Computed values

compound & symmetry & functional & result \\
\hline
Sr10Al4Si6O & Immm & r2SCAN & density of states at the Fermi energy 0.16 per eV per atom \\
Mg$_{5}$Rh$_{2}$AgIn$_{2}$ & P4/mbm, #127 & r2SCAN & bare Drude plasma energy 4.32 eV; minimum Drude plasma frequency over polarization directions 3.24 eV; lowest plasmon frequency 12.25 eV; localized surface plasmon resonance quality factor −ε$_{1}$/ε$_{2}$ at 633 nm 0.67; fraction of incident sunlight absorbed by an opaque specimen 31 %; luminous transmittance of a 10 nm thick film 27 % \\
Ni$_{3}$ZnGa$_{2}$ & P4/mmm, #123 & r2SCAN & V$_{zz}$(Zn) 0.51 ×10²¹ V/m²; EFG asymmetry parameter η at the Zn site 0.00; Zn quadrupolar coupling constant C$_{Q}$ (absolute value) 1.51 MHz; highest Zn NQR frequency 0.453 MHz; V$_{zz}$(Ga) -0.40 ×10²¹ V/m²; EFG asymmetry parameter η at the Ga site 0.00 \\
SrMg$_{2}$FeH$_{8}$ & P$\bar{3}$m1, #164 & r²SCAN with spin–orbit coupling & spin splitting ΔE$_{VB}$ 0.00 meV; VB spin-splitting coefficient α 0.00 eV Å; SOC-induced conduction-band spin splitting 0.00 meV; spin-splitting parameter α of the conduction band 0.00 eV Å \\
CaLa$_{4}$Zn$_{5}$ & P4/mmm, #123 & r2SCAN & cell volume per atom 26 A^3/atom \\
ZnGa3ON3 & P1 & r2SCAN & mean Bader charge on zinc atoms 1.16 e; mean Bader charge on gallium atoms 1.68 e; mean Bader charge on oxygen atoms -1.32 e; mean Bader charge on nitrogen atoms -1.63 e \\
BaSr$_{2}$As$_{6}$ & Cmmm, #65 & HSE06 & theoretical energy gap 0.0 eV \\
Cu4Au4In & I4/m & r2SCAN & formation energy from the elements 0.0 eV atom⁻¹ \\
ordered ZrSb$_{0.5}$As$_{0.5}$ & P6$_{3}$/mmc, #194 & r2SCAN & density of states at the Fermi energy 0.28 per eV per atom \\
Ti$_{12}$ZnGa$_{3}$ & P4/mmm, #123 & r2SCAN & magnetization M 0.0 μB per atom \\
MgMnO(PO$_{4}$) & Cc, #9 & r²SCAN+U shifted to the HSE06 gap & refractive index n$_{b}$ at 589 nm 1.75; refractive index (589 nm, nearly ⊥ bc plane) 1.78; refractive index n for 589 nm light polarised at 4° to the c axis 2.03 \\
CoSbF5 & C2/c & r²SCAN+U & V$_{zz}$(Co) 8.13 ×10²¹ V/m²; EFG asymmetry parameter η at the Co site 0.79; Co quadrupolar coupling constant C$_{Q}$ (absolute value) 82.5 MHz; highest Co NQR frequency 16.5 MHz; V$_{zz}$(Sb) -31.4 ×10²¹ V/m²; EFG asymmetry parameter η at the Sb site 0.38 \\